First-principles data

A substitutional N impurity in diamond-cubic germanium (Fd-3m) (at the measured lattice, charge 0, spin 1/2, about C3v symmetry, nucleus: Ge with 4 Ge at 2.44 to 2.49 Å, 2.49 Å from the atom with the most spin, mean of 6 alike) was studied in HSE06 hybrid DFT (remark: probably depends on the cell's size; sensitive to the k-mesh; rough, as it's sensitive to the k-mesh; the isotropic part lacks core polarization), where its isotropic ⁷³Ge hyperfine coupling a equals -7.73 MHz and its axial ⁷³Ge hyperfine coupling b (A∥ = a + 2b) equals -0.64 MHz. A Ge-on-Si substitution complexed with a F-on-O substitution in quartz (silicon dioxide) (P3<sub>2</sub>21) (charge 0, spin 1/2, about C1 symmetry, nucleus: Ge with 3 O at 1.75 to 1.77 Å, part of the defect and with the most spin) was studied in r2SCAN on HSE06 geometries (remark: the isotropic part lacks core polarization), where its isotropic ⁷³Ge hyperfine coupling a equals -706 MHz and its axial ⁷³Ge hyperfine coupling b (A∥ = a + 2b) equals -21.2 MHz. Within DD-PBE0 on HSE06 geometries, P on Si's site next to a vacancy of Si in zinc-blende SiGe (F-43m) (an ordered alloy, charge 0, spin 1/2, about C1 symmetry, nucleus: Ge with 3 Si at 2.40 to 2.41 Å, with the most spin) (remark: the ground state is unsure; the isotropic part lacks core polarization) is found to have an isotropic ⁷³Ge hyperfine coupling a of -158 MHz and an axial ⁷³Ge hyperfine coupling b (A∥ = a + 2b) of -16.1 MHz. An O vacancy in alpha-quartz germanium oxide (P3<sub>1</sub>21) (charge +1, spin 1/2, about C1 symmetry, nucleus: Ge with 3 O at 1.76 to 1.77 Å, with the most spin) was studied in HSE06 hybrid DFT (remark: this charge is never the stable one; the isotropic part lacks core polarization), where its isotropic ⁷³Ge hyperfine coupling a equals -626 MHz and its axial ⁷³Ge hyperfine coupling b (A∥ = a + 2b) equals -22.2 MHz.